DFT results

Ag2MnCr2S6 [C2/m, no. 12] was studied in r²SCAN, where its min. internuclear distance equals 2.355 Å.